beta-krypton difluoride by DD-r²SCANH => calculated E_g 7.44 eV
Sr7CaP4 in R3m by r2SCAN meta-GGA => formation enthalpy -1.02 eV per atom
Lu2NiZn intermetallic in Fm-3m by r2SCAN meta-GGA => calculated E_g 0.00 eV
Cd2STe in P-4m2, +3.6% uniaxial strain along [100], other dimensions held by HSE06 hybrid DFT => calculated minimum direct band gap 1.213 eV
kesterite Ag2ZnSnTe4 by DFT (PBEsol) => bulk modulus B 47 GPa
potassium cyanamide in C2/m by r2SCAN meta-GGA (remark: without LO-TO splitting) => highest phonon wavenumber at q = 0 (without LO–TO splitting) 2039 cm⁻¹
Heusler MnIr2Ga by PBEsol+DMFT => maximum dynamically screened moment of a d shell in the paramagnetic state 3.665 μB, largest instantaneous d-shell magnetic moment 3.815 μB
In2NAs in P-4m2, -2.4% biaxial strain in the (001) plane by PET-OMAD-S (machine-learned potential) => strain-induced change in total energy 6.375 meV atom⁻¹, average in-plane stress (tensile positive) -1.841 GPa
VW intermetallic in Fd-3m by HSE06 hybrid DFT => calculated E_g 0.00 eV
Ti2WIn in P4/mmm by HSE06 hybrid DFT (remark: without LO-TO splitting) => highest phonon wavenumber at q = 0 (without LO–TO splitting) 305 cm⁻¹
HfNb3Ti2N6 (hafnium niobium titanium nitride) in P3m1 by DFT (PBEsol) => c33 627.2 GPa, c44 126.9 GPa, isotropic Poisson ratio (VRH) 0.268, polycrystalline longitudinal sound velocity 7.909 km s⁻¹, transverse wave speed c_T in a polycrystalline solid 4.451 km s⁻¹, elastic Debye temperature θ_D 679.1 K
yttrium oxide in P6_3/mmc by MACE-MPA-0 (machine-learned potential) => formation enthalpy -3.59 eV per atom [measured: Y2O3 (C): formation enthalpy = -1905.3 kJ/mol, or -3.9494 eV/atom (298 K)]
sinoite (disilicon dinitride oxide), -0.5% uniaxial strain along [001] by r2SCAN meta-GGA => min. optical phonon freq. at Γ (imag. as negative) 187.8 cm⁻¹, average lattice thermal conductivity at 300 K 93.40 W/(m·K), isotropic average of the lattice thermal conductivity tensor at 300 K in the absence of isotopic disorder 95.04 W/(m·K)
LaInS2 (lanthanum indium sulfide) in R-3m by HSE06 hybrid DFT => electron effective mass m* 1.15 m0
Zr4FeCo intermetallic in I422 by DFT (PBEsol) => near-Fermi-level density of states (DOS, window half-width ≈ 0.4 eV) 1.089 states/eV per atom
BaScAgTe2Se in Cmcm by r2SCAN meta-GGA => calculated density 5.956 g cm⁻³, average nearest-neighbor distance ⟨d_NN⟩ 2.827 Å, lattice parameter a 4.375 Å, b 14.70 Å, lattice parameter c 10.83 Å, mean nearest-neighbour (NN) distance of selenium for a coordination number of 3 2.721 Å